Computed values

## CsLiSnF<sub>6</sub> (space group P312, No. 149), fixed CsLiTiF<sub>6</sub> cell
r2SCAN meta-GGA results
lowest ω<sub>opt</sub>(Γ) (< 0 if imaginary): 53.84 1/cm
mean high-frequency relative permittivity: 1.995
polarization-averaged long-wavelength refractive index: 1.413
optical anisotropy Δn (n<sub>e</sub> − n<sub>o</sub>): 0.005

## Nb<sub>6</sub>C<sub>3</sub>N<sub>2</sub> (space group C2/m, No. 12)
DFT (PBEsol) results
K<sub>0</sub>: 271 GPa

## CsRb<sub>2</sub>ScP<sub>2</sub>O<sub>8</sub> (space group P-3m1, No. 164)
DFT (PBEsol) results
remark: without LO-TO splitting
top zone-centre optical mode: 1113 1/cm

## TiSiC2 (space group P3m1)
TPSS results
calculated direct gap E<sub>g</sub>,dir: 1.102 eV

## spinel Ge<sub>3</sub>N<sub>4</sub>, under uniaxial strain of +1% in the [001] direction
rMS-RPBEl results
calculated direct gap E<sub>g</sub>,dir: 2.172 eV

## TaRuIrRh (space group Pmmm, No. 47), fixed TaRuIrCo cell
HSE06 hybrid DFT results
DOS near E<sub>F</sub> (about ±0.2 eV): 0.419 states/eV per atom
mean Fermi speed: 7.018 10⁵ m/s

## Ge<sub>3</sub>Bi<sub>2</sub>SeTe<sub>5</sub> (space group R3m, No. 160)
vdW-DF3-opt1 results
DOS near E<sub>F</sub> (about ±0.4 eV): 0.283 states/eV per atom

## Ru<sub>2</sub>AlCu (space group R-3m, No. 166)
r2SCAN meta-GGA results
ρ: 9.126 g/cm^3
average nearest-neighbour interatomic distance: 2.588 Å
cell length a: 2.724 Å
c-axis lattice parameter: 24.86 Å
avg. NN distance at the Al site (12 neighbors): 2.649 Å

## Ca<sub>3</sub>Hf<sub>2</sub>O<sub>7</sub> (space group I4/mmm, No. 139)
revPBE0 results
lowest ω<sub>opt</sub>(Γ) (< 0 if imaginary): -141.2 1/cm

## VTi<sub>2</sub>Se<sub>6</sub> (space group R-3, No. 148)
r2SCAN+D3(BJ)-ATM results
formation energy: -1.1 eV per atom

## PbCd<sub>5</sub>Se<sub>6</sub> (space group C2/m, No. 12), fixed PbSn<sub>5</sub>Se<sub>6</sub> cell
r2SCAN meta-GGA results
remark: doubtful: a control may not isolate what it is meant to, or may not be quite as described
lowest ω<sub>opt</sub>(Γ) (< 0 if imaginary): -49.84 1/cm

## Cu<sub>2</sub>PdZn<sub>3</sub> (space group P4/mmm, No. 123)
HSE06 hybrid DFT results
formation energy: -0.3 eV per atom